Computed values

Ta6GeSb (space group Pm-3) | r2SCAN meta-GGA | mean density of states in a window of roughly ±0.2 eV centred on EF 0.842 states/eV per atom
YSi2 (space group P6/mmm), +2% uniaxial strain along [0001], other dimensions held | DFT (PBEsol) | mean density of states in a window of roughly ±0.2 eV centred on EF 0.579 states/eV per atom | average Fermi velocity 7.012 10⁵ m/s | strain energy 3.031 meV atom⁻¹ | axial stress under uniaxial loading (tensile positive) 2.596 GPa